Calculated properties

Formula & Theory & Remark & Activation energy (E$_a$) relative to the adsorbed reactant state [eV] \\
\hline
the reaction Al(CH3CH(CH2)CH3)3I* → Al(CH3CH(CH2)CH3)2I* + CH3CH(CH2)CH3* on Al-terminated Al3Ta(110) & RPBE//rev-vdW-DF2 & only an estimate, as no saddle converged & 0.71 \\